According to r2SCAN, a Zr4ZnSb(101) slab [P4/mcc] (4.3 Å film) has an electronic density of states near the Fermi level (within about 0.2 eV) of 1.079 states/eV per atom. According to LDA, Sc5RhGa4 [P4/mmm] (remark: doubtful) has an electronic density of states near the Fermi level (within about 0.2 eV) of 0.470 states/eV per atom. According to SCAN+rVV10, a Mg3ZnIn(100) slab [C2/m] (10.0 Å film) has an electronic density of states near the Fermi level (within about 0.2 eV) of 0.359 states/eV per atom. At the HISS+SOC level, a (001) slab of Sc2GaSn3 (about 8 Å thick (on the ordered crystal's own axes), with Al for the outermost Sn) (remark: doubtful) shows an electronic density of states near the Fermi level (within about 0.2 eV) of 0.697 states/eV per atom. According to TASK, a (110) slab of Ta3W (about 9 Å thick) has an electronic density of states near the Fermi level (within about 0.2 eV) of 0.915 states/eV per atom. According to r²SCAN+SOC, a Zr6InC(11-20) slab [R-3] (12.8 Å film) has an electronic density of states near the Fermi level (within about 0.2 eV) of 1.008 states/eV per atom. According to HSE06, a Hf5MnRh4(101) slab [P4/mmm] (9.4 Å film) (remark: doubtful) has an electronic density of states near the Fermi level (within about 0.2 eV) of 0.570 states/eV per atom. At the WC level, a PdAuIn2(110) slab [Fm-3m] (11.7 Å film) (remark: doubtful) shows an electronic density of states near the Fermi level (within about 0.2 eV) of 0.336 states/eV per atom. At the r²SCAN+rVV10 level, Ti3Al7 [C2/m] shows an electronic density of states near the Fermi level (within about 0.2 eV) of 0.444 states/eV per atom. According to r2SCAN, the (0001) surface of Ni3AuBi8 [R-3] (11.2 Å film) (remark: doubtful: the cells may differ in a second way, such as a distortion that only some of them made, so their differences needn't come from the stated change) has an electronic density of states near the Fermi level (within about 0.2 eV) of 0.611 states/eV per atom. At the HSE06 level, a Pd8Si2P(110) slab [C2/m] (7.7 Å film) shows an electronic density of states near the Fermi level (within about 0.2 eV) of 0.268 states/eV per atom. At the HSE06 level, MgScGa [P63/mmc] shows an electronic density of states near the Fermi level (within about 0.2 eV) of 0.157 states/eV per atom. At the r2SCAN level, a (100) slab of Mg4PdAl (about 10 Å thick, with Cd for the outermost Mg) shows an electronic density of states near the Fermi level (within about 0.2 eV) of 0.391 states/eV per atom. According to r2SCAN, a Fe4Pt3Pd2(001) slab [C2/m] (23.0 Å film) has an electronic density of states near the Fermi level (within about 0.2 eV) of 0.664 states/eV per atom, a spin polarisation of the electronic states near the Fermi level of -59.66 % and a largest atomic spin magnetic moment of 3.485 μ_B. According to BEEF-vdW, the (10-10) surface of Sc6ZnBi2 [P-62m] (13.5 Å film) has an electronic density of states near the Fermi level (within about 0.2 eV) of 1.582 states/eV per atom. At the BEEF-vdW level, Y6Ga2Al [P-62m] shows an electronic density of states near the Fermi level (within about 0.2 eV) of 1.455 states/eV per atom. According to PBEsol, a SrNi2Ga2(100) slab [P4/nmm] (6.3 Å film) has an electronic density of states near the Fermi level (within about 0.2 eV) of 0.509 states/eV per atom. At the PBEsol level, HfPdCu [I4mm] shows an electronic density of states near the Fermi level (within about 0.2 eV) of 0.397 states/eV per atom and an average Fermi velocity of 4.937 10⁵ m/s. According to r2SCAN, HfCoNiIn [F-43m] has an electronic density of states near the Fermi level (within about 0.2 eV) of 0.251 states/eV per atom, an average Fermi velocity of 4.768 10⁵ m/s, a spin polarisation of the electronic states near the Fermi level of 41.33 % and a largest atomic spin magnetic moment of 1.565 μ_B. At the PBEsol level, a VWAsP(010) slab [Pmn21] (11.4 Å film) shows an electronic density of states near the Fermi level (within about 0.2 eV) of 0.555 states/eV per atom. At the r2SCAN level, a CaRhSi(100) slab [P4/nmm] (14.3 Å film) shows an electronic density of states near the Fermi level (within about 0.2 eV) of 0.521 states/eV per atom. At the PBEsol level, Mg5Au4Ge [P4/mmm] shows an electronic density of states near the Fermi level (within about 0.2 eV) of 0.273 states/eV per atom. According to HISS, a ZrSb(010) slab [Cmcm] (15.6 Å film) has an electronic density of states near the Fermi level (within about 0.2 eV) of 0.504 states/eV per atom. According to HSE06, a Ti3Pd7(100) slab [C2/m] (13.7 Å film) has an electronic density of states near the Fermi level (within about 0.2 eV) of 0.375 states/eV per atom.